DFT results

Q: What does PBEsol ΔSCF on r2SCAN+rVV10 geometries give for a Cl atom (bonded to 3 Rh of the surface) of reacted HCl (split into Cl (on Rh) and H (on Rh)) on Rh(111) (clean surface) (areal coverage of 1.01 per square nanometer) (remark: other products may be lower)?
A: The core-level Cl 2p3/2 binding energy (from the Fermi level, calibrated to one measured line) is 198.77 eV.

Q: What does harmonic transition-state theory on RPBE//rev-vdW-DF2 give for the reaction Al(CH3)(Cp)* → Al(Cp)* + CH3* on Al-terminated θ-CuAl2(001) (remark: a bond is so stretched that an adsorbate may be little more than its pieces; the barrier may be far too high, as the path may not begin at the reactant's lowest pose; the path may not begin at the reactant's pose)?
A: The log10 of the forward rate constant in s⁻¹ (200 °C) is 9.7, the log10 of the forward rate constant in s⁻¹ (300 °C) is 10.4 and the log10 of the forward rate constant in s⁻¹ (400 °C) is 10.9.

Task: estimate the r2SCAN+rVV10 result for AlMe2Cl adsorbate on pristine Ti(0001) (not dissociated, surface concentration 0.84E14 cm-2) (remark: the slab's magnetism is unchecked; the slab's magnetism is probably much exaggerated; at best metastable, as a reacted form is lower in r2SCAN+rVV10).
Answer: deformation energy of the surface 0.31 eV, deformation energy of the adsorbate 3.42 eV, interaction energy of the deformed adsorbate and surface -6.00 eV and nonlocal dispersion term of the adsorption energy -0.50 eV

Q: What does r2SCAN on HSE06 geometries give for a carbon substitutional on oxygen in corundum (alumina) (q = +1, S = 1/2, approximately C1 symmetry) (remark: this charge is never the stable one)?
A: The net spin on all the Al atoms is 0.10 electrons, the net spin on all the C atoms is 0.68 electrons and the net spin on all the O atoms is 0.23 electrons.

Q: What does HSE06 on r2SCAN+rVV10 geometries give for Pca2_1 Hf0.5Zr0.5O2:(La,Ge) with 12.5% La and 6.25% Ge on the cation sublattice and 3.12% charge-compensating V_O on the O sublattice (unstressed, one Hf13Zr13La4Ge2O62 SQS, +P to −P along the lowest unconstrained path located, 32 f.u. switched) (remark: not checked against measurements)?
A: The switching barrier is 103.0 meV per formula unit.

Task: estimate the r2SCAN+rVV10 result for the reaction Si-O + HF → Si-F + H-O of one molecule with one Si-O bond in MgSiO3 glass (at one typical 1.7 Å bond of the attacked SiO4 unit, leaving O shared by 2 Si and 1 Mg, its other bonds at 110° and 111° to this one) (remark: not checked against measurements; a learned potential made the glass; the search is unsure in glasses with a metal).
Answer: energy of the molecule beside the bond before it reacts (relative to the free gas and the empty glass) 1.21 eV

Task: estimate the ωB97M-V without VV10//ωB97X-D3(BJ) result for gaseous Si(SiH3)F3 (name: trifluoro(silyl)silane) (remark: not checked against measurements).
Answer: mean static electronic polarizability 7.86 Å³

Q: What does HISS give for Sr on Hf's site in monoclinic HfO2 [P21/c] (net spin 0 μB at charge 0 and 1 μB at charge -1, in a metastable form at charge 0) (remark: one charge is never the lowest (negative U); this method missed its lab check)?
A: The transition level above valence band (0/-1) is 1.74 eV and the transition level below conduction band (0/-1) is 4.84 eV.

Q: What does RPBE ΔSCF on r2SCAN+rVV10 geometries give for a C atom (in C6H19N2Si, which has no bond to the surface; bonded to 3 H and N; C-N 1.46 Å) of reacted SiMe2(NMe2)2 (turned into C6H19N2Si (with H from the slab, with no bond to the surface)) on TiN(111) with a mixed O/OH termination (O:OH = 2:1) filling all sites of the next N layer (areal coverage of 1.08 per square nanometer) (remark: its lab check passed, but had no case like this; an idealized termination; other products may be lower; the hole is probably overscreened in this small cell; a charge-transfer final state, so the main line may lie higher)?
A: The core-level C 1s binding energy (from the Fermi level, calibrated to one measured line) is 287.00 eV.

Task: estimate the HSE06 on r2SCAN geometries result for heavily arsenic-doped 3C-SiC (F-43m, doping concentration 1.5×10²¹ cm⁻³, 3.12% Si-site substitution) (periodically repeated neutral dopants, lattice constants fixed at the undoped r2SCAN values, no SOC) (remark: this method missed its lab check).
Answer: Fermi level above the valence band edge 2.838 eV, optical effective mass of the electrons 0.362 m_e and unscreened plasma energy 2.40 eV

Q: What does transition-state theory on r2SCAN+rVV10 give for the reaction SiH2(NEt2)2 → SiH(NEt2)2* + H* (SiH2(NEt2)2 = bis(diethylamino)silane) at a full inhibitor layer of aniline (bound by aniline → C6H6N* + ½ H2; 1.9 per nm²) on bare Ru(0001) slab (cell footprint 1.57 nm², gas pressure set to 10 Pa) (remark: not checked against measurements; with estimated vibrations)?
A: The Arrhenius activation energy of the reaction from the adsorbed state (250 °C) is 0.06 eV, the log10 of the prefactor of the reaction from the adsorbed state in s⁻¹ (250 °C) is 13.1, the log10 of the rate constant of the reaction from the adsorbed state in s⁻¹ (250 °C) is 12.4, the log10 of the reverse rate constant in s⁻¹ (250 °C) is 12.1 and the log10 of the reaction probability per collision (250 °C) is 0.0.

Task: estimate the r2SCAN ΔSCF on r2SCAN+rVV10 geometries result for an O atom (in OH; bonded to H, and to Ga and In of the surface) of reacted H2O (split into OH (on Ga and In) and H (on O)) on pristine surface of amorphous InGaZnO4 (areal coverage of 0.86 per square nanometer) (remark: not checked against measurements; one small patch, and a learned potential made the glass; other products may be lower).
Answer: core-level O 1s binding-energy shift (relative to O bonded to 2 H in gaseous H2O) -1.47 eV, initial-state part of the O 1s shift (relative to O bonded to 2 H in gaseous H2O) 1.85 eV and final-state (screening) part of the O 1s shift (relative to O bonded to 2 H in gaseous H2O) -3.32 eV

Q: What does B2GP-PLYP-D3(BJ)//ωB97X-D3(BJ) give for the gas-phase DEA reaction SiF3Cl + e⁻ → SiF3⁻ + Cl (remark: not checked against measurements)?
A: The thermochemical threshold energy at 0 K is 2.63 eV.

Q: What does optB88-vdW//r2SCAN+rVV10 give for the reaction SiMe2(NMe2)2 → SiMe2(NMe2)* + NMe2* (SiMe2(NMe2)2 = bis(dimethylamino)dimethylsilane) on amorphous RuO2 film on Ru(0001) bearing 3.8 OH/nm² (model of the native oxide on Ru) (simulation cell cross-section 1.57 nm²) (remark: not checked against measurements; its electronic state is in doubt; one patch of a glass that a learned potential made)?
A: The reaction energy (from the separated reactants to the adsorbed products, with the surface annealed) is -2.25 eV.

Task: estimate the PBEsol + Boltzmann transport with a constant mean free path result for PdLa [Cmcm, orthorhombic] (r2SCAN-relaxed structure, a < c < b) (remark: the same calculation in r2SCAN missed its lab check).
Answer: apparent carrier density from the size of the mean Hall coefficient at 295 K 18.8 ×10²² cm⁻³ and Hall mobility at 295 K per nm of mean free path 0.266 cm²/(V s)

Task: estimate the rev-vdW-DF2 result for Al in place of one Si atom in the top plane of the Si/Ti-terminated C54-TiSi2(131) surface (indices refer to a cell with a < b < c).
Answer: height of Al above the clean surface's top atoms 0.24 Å, displacement of Al from the lattice site 0.27 Å, distance from Al to the nearest Ti 2.61 Å, distance from Al to the nearest Si 2.62 Å, Bader charge of Al 0.35 e and largest displacement of a host atom 0.07 Å

Task: estimate the ωB97M-V/SMD//B3LYP-D4 with no outer waters result for the aqueous conversion of [VO(OH)(H2O)4]⁺ (distorted octahedral, doublet) to [VO(OH)(H2O)3]⁺ (trigonal bipyramidal, doublet) (equation balanced using liquid H2O) (remark: not checked against measurements).
Answer: standard Gibbs energy change at 25 °C -0.2 kJ/mol

Task: estimate the LDA result for polar orthorhombic (Pca21) ZrO2 with Ta on 3.12% of the cation sites and N on 1.56% of the anion sites (stress-free, one quasi-random Zr31TaO63N cell) (remark: not checked against measurements).
Answer: Hill bulk modulus 226 GPa and Hill shear modulus 111 GPa

Q: What does rev-vdW-DF2//r2SCAN+rVV10 give for the reaction O-Mo(NtBu)2(NMe2)* → O-Mo(NtBu)(NMe2)(NH)* + Me2C=CH2 (alkene elimination; following O-H* + Mo(NtBu)2(NMe2)2 → O-Mo(NtBu)2(NMe2)* + HNMe2; the grafted Mo is bonded to one O of the surface) on hydroxylated α-cristobalite SiO2(101) with 4.9 single silanols per nm² (periodic surface cell, 1.63 nm²) (remark: not checked against measurements)?
A: The reaction energy (to the separated products) is 2.09 eV, the reaction energy (to the separated products, at the best site found) is 1.22 eV, the reaction energy (to the adsorbed products, before desorption) is 1.58 eV and the desorption energy of the gaseous product is 0.51 eV.

Task: estimate the scalar-relativistic r2SCAN result for an isolated system of one neutral tin atom and one neutral rhenium atom (lowest-energy state found, ratio of the interatomic potential to the unscreened nuclear repulsion) (remark: not checked against measurements; lacks spin-orbit coupling, which matters here).
Answer: screening function (1.1 Å apart) 0.00378, screening function (1.2 Å apart) 0.00269, screening function (1.3 Å apart) 0.00192, screening function (1.4 Å apart) 0.00136, screening function (1.5 Å apart) 0.000955 and screening function (1.6 Å apart) 0.000655

Q: What does r2SCAN-D4//ωB97X-D3(BJ) give for the reaction AsBr2(g) + e⁻ → AsBr⁺(g) + Br⁻(g) + e⁻ (remark: not checked against measurements)?
A: The thermochemical threshold energy at 0 K is 8.21 eV.

Q: What does PBEsol + Boltzmann transport with a constant relaxation time give for Cu2KSe2 [I4/mmm, tetragonal] (r2SCAN-relaxed structure) (remark: the same calculation in r2SCAN missed its lab check on Hall coefficients for a constant mean free path; so anisotropic that a polycrystal's value can lie far from the mean)?
A: The ordinary weak-field Hall coefficient at 295 K (negative if electron-like) (field along a) is 8.70 ×10⁻¹⁰ m³/C, the ordinary weak-field Hall coefficient at 295 K (negative if electron-like) (field along c) is 2.41 ×10⁻¹⁰ m³/C and the ordinary weak-field Hall coefficient at 295 K (negative if electron-like) (averaged over directions) is 6.61 ×10⁻¹⁰ m³/C.

Q: What does DD-PBE0 give for nitrogen substituting for oxygen in amorphous indium gallium zinc oxide (In:Ga:Zn = 1:2:1) (at an O site with original bond lengths of 1.82 and 1.90 Å (Ga–O) and 2.20 Å (In–O)) (remark: a learned potential made the glass; not checked against measurements, and a related check on crystals missed; one site in one model)?
A: The reaction energy of filling the O vacancy (negative if favourable) (from ½N2, charge 0 when empty and -1 when filled, Fermi level at the conduction band minimum) is -0.38 eV and the reaction energy of filling the O vacancy (negative if favourable) (from ½N2, charge +2 when empty and -1 when filled, Fermi level at the conduction band minimum) is -1.28 eV.

Task: estimate the DD-PBE0 on r2SCAN geometries result for an extra Ru atom in hydrogenated amorphous silicon carbonitride (SiCN:H) with 39% H (charge 0, mean over cells) (remark: not checked against measurements; the glass is a bond-switching model; an electronic state is unsure; a saddle is unconfirmed; a lower path may be missing).
Answer: barrier to migrate 10 Å from its lowest site 3.43 eV